At the DFT-r2SCAN level, the (0001) facet of Ti3TaAl2 (space group P-3m1) (Al termination above Ti and, on the other side, Ti termination above Al) shows a mean specific surface energy of 2.14 J m-2 and an isotropic part of the mean tensile surface stress of 1.6 N/m.
At the r²SCAN+rVV10 level, FeTa2S5 (space group Cmcm) shows an exfoliation energy (E_exf) of 19.3 meV/Å^2, an E_exf of 62 meV/atom and a monolayer IP of 5.60 eV.
At the DFT-r2SCAN level, the (111) facet of laffittite (AgHgAsS3) (S termination above Ag and, on the other side, As termination above AsS) shows a mean specific surface energy of 0.36 J m-2 and an isotropic part of the mean tensile surface stress of 0.0 N/m.
According to DFT-HSE06, Sb on Si's site next to Sn on Ge's site in zinc-blende SiGe (space group F-43m) (an ordered alloy) (remark: Sn_Ge(0) can rearrange into a lower defect) has a pair binding energy (positive means attraction) for (Sb_{Si}–Sn_{Ge}) (q = +1) formed from Sb_{Si} (q = +1) + Sn_{Ge} (q = 0) of 0.01 eV.
At the DFT-HSE06 level, the La_{Ca}–H_{i} pair in CaF2 (space group Fm-3m) shows a total magnetization for charge state q = 0 of 0 μB.
At the r²SCAN+U level, the (10-14) facet of MgNiO3 (space group R-3) (O termination above 2 O, from the bulk band edges) shows an ionisation energy of 7.60 eV.
According to r²SCAN with HSE06 band edges, O on N's site in Cs(NH3)NH2 (space group Pnma) (site 4c at 0.49 0.25 0.74, in equilibrium with the phases into which the crystal would decompose) has a defect formation energy ΔHD,q (q = +1, EF = EV) of -1.99 eV and a defect formation energy ΔHD,q (q = -1, EF = EV) of 4.42 eV.
At the r²SCAN with HSE06 band edges level, Mo_{Mg} in beta-MgMoO4 (4i site, fractional coordinates 0.2, 0, 0.36, growth regime where this defect forms most readily) (remark: further charges may be stable) shows a defect formation energy ΔHD,q (q = -2, EF = EV) of 12.49 eV.
According to DFT-r2SCAN, the (010) facet of Ca2CoRhSn4 (space group Amm2) (Ca2CoRhSn4 termination above Ca2CoRhSn4) has an outward relaxation of surface Co atoms relative to the slab center of -0.11 Å, an outward relaxation of surface Sn atoms relative to the slab center of 0.15 Å, an outward relaxation of surface Ca atoms relative to the slab center of 0.05 Å and an outward relaxation of surface Rh atoms relative to the slab center of -0.15 Å.
According to DFT-r2SCAN, the (100) facet of cubic antiperovskite Ca3GeO (half a layer of Ca2O termination above CaGe) (remark: The ionisation energy lies outside the usual range, so it may be wrong) has an outward relaxation of surface O atoms relative to the slab center of -0.16 Å.
According to r²SCAN+rVV10, ordered Mg0.25Cd0.75Se (space group P-43m) has a V/N of 27.8 Å³/atom.
At the r²SCAN+U level, the (10-14) surface of ZnMn3O7 (space group R-3) (ending in half a plane of O over O, half a plane of Zn, Mn, half a plane of O and Mn) shows an on-site magnetic moment μ of the outermost Mn atoms of 2.53 μB.
At the r²SCAN+rVV10 level, the (10-11) facet of SrMg2Bi2 (space group P-3m1) (Mg termination above Bi) shows an outward relaxation of surface Mg atoms relative to the slab center of -0.43 Å.
According to DFT-HSE06, C_{La} in A-type La2O3 (remark: C_La(-3) can rearrange into a lower defect; C_La can rearrange into a lower defect; the host may rearrange around C_La(-3)) has a metastable (2−/3−) CTL above the VBM of 3.59 eV and a metastable (2−/3−) CTL below the CBM of 1.71 eV.
At the r²SCAN with HSE06 band edges level, Zr_{i} in ordered Hf0.5Zr0.5O2 (space group Cmmm) (remark: further charges may be stable) shows a number of unpaired electrons (q = +4) of 0.00, a number of unpaired electrons (q = +3) of 1, a number of unpaired electrons (q = +2) of 0.00, a number of unpaired electrons (q = 0) of 0.00, a number of unpaired electrons (q = -1) of 1 and a number of unpaired electrons (q = -2) of 0.00.
According to r²SCAN with HSE06 band edges, interstitial H in Zn2SiO4 (space group I-42d) (in the growth that favours it most) has a midgap formation energy of 0.45 eV.
At the r²SCAN with HSE06 band edges level, F_{O} in K3MnCrO8 (space group R3m) (3a position with (x, y, z) = (0, 0, 0.87)) (remark: further charges may be stable) shows a (+/0) CTL above the VBM of 0.99 eV and a (+/0) CTL below the CBM of 1.06 eV.
According to DFT-HSE06, the (12-1) facet of BaMn(PO4)F2 (space group P21/c) (F termination above F (out of OF), O, 2 Mn and O, from the bulk band edges) has an electron affinity χ of 4.49 eV.
At the DFT-r2SCAN level, a statistically disordered mixed crystal of Ba3V1.5As0.5O8 (space group R-3m) shows an avg. NN spacing (V–O) of 1.71 Å and an avg. NN spacing (As–O) of 1.69 Å.
According to DFT-r2SCAN, Sn migration by the interstitial mechanism in ZnO (space group P63mc) (wurtzite, charge +4) (remark: r2SCAN's barrier changed by +0.32 eV from the smaller supercell to the larger, so it may not be converged in the cell's size; In r2SCAN another form that isn't compact lies up to 0.3 eV below the one that the barrier counts from) has a migration energy for two-dimensional diffusion in the (0 0 1) plane of 1.64 eV and an upper bound to the energy barrier for migration in three dimensions of 1.98 eV.
At the DFT-r2SCAN level, the (211) facet of Ti2Pd2InBi (space group I-42d) (Pd termination above TiBi and Pd and, on the other side, TiIn termination above Pd and TiIn) shows a mean specific surface energy of 1.34 J m-2 and an isotropic part of the mean tensile surface stress of 0.5 N/m.
According to DFT-HSE06, the (100) surface of K2CrO4 (space group Pnma) (ending in K over 3 O, Cr and KO, from the bulk band edges) has an ionisation energy of 7.36 eV.
According to DFT-r2SCAN, a self-trapped electron polaron in ordered Sc0.125Al0.875N (space group Cm) (remark: no self-trapped carrier was found) has a polaron stabilization energy of 0.00 eV.
At the DFT-r2SCAN level, the (101) facet of Cu2InBSe4 (space group I-4) (Se termination above B, from the bulk band edges) shows an electron affinity χ of 4.37 eV.
According to r²SCAN with HSE06 band edges, Cl_{O} in ordered Mg0.75Zn0.25O (space group P4/mmm) (Wyckoff 1d, x = 0.5, y = 0.5, z = 0.5, most favourable chemical potentials for this defect) has a defect formation energy ΔHD,q (q = +1, EF = EV) of 0.18 eV and a defect formation energy ΔHD,q (q = 0, EF = EV) of 4.68 eV.
According to DFT-r2SCAN, the (110) facet of SrCoZn2Ga (space group P4/mmm) (2 Zn termination above SrCoGa and, on the other side, SrCoGa termination above 2 Zn) has a mean specific surface energy of 1.08 J m-2 and an isotropic part of the mean tensile surface stress of 0.5 N/m.
According to r²SCAN+rVV10, a self-trapped electron polaron in SrCuSb (space group P63/mmc) (remark: no self-trapped carrier was found) has a polaron stabilization energy of 0.00 eV.
At the DFT-r2SCAN level, the (001) surface of LiCa2InGe2 (space group Pnma) (ending in LiCaGe over In, from the bulk band edges) shows an electron affinity χ of 2.72 eV.
According to r²SCAN+rVV10 with HSE06 band edges, Vac_{Bi} in Bi3O2S3 (space group I4/mmm) (Wyckoff site 4e at 0, 0, 0.21, growth conditions giving the lowest defect formation energy) (remark: further charges may be stable) has a midgap formation energy of 0.83 eV.
At the DFT-HSE06 level, a statistically disordered mixed crystal of CdMgSe (Cd fraction 0.743) (space group F-43m) shows a calculated band gap with SOC of 1.88 eV and a calculated band gap bowing parameter of 0.39 eV.
According to r²SCAN+rVV10, a statistically disordered mixed crystal of Cd0.75Pb0.25Se (space group P63mc) (remark: The cell didn't keep the structure that is given, since its atoms moved up to 1.0 Å from their sites, so its values are those of a distorted form) has a ΔH_mix of 44.1 meV/atom, an interaction parameter Ω of 0.470 eV per shared site, a ρ of 6.01 g cm⁻³ and an excess volume relative to Vegard's law of -1.7 %.
According to r²SCAN with HSE06 band edges, Sn_{Bi} in Ba2BiSbO6 (space group C2/m) has a FWHM at 300 K of the luminescence from hole capture by a centre of charge -1 of 0.55 eV.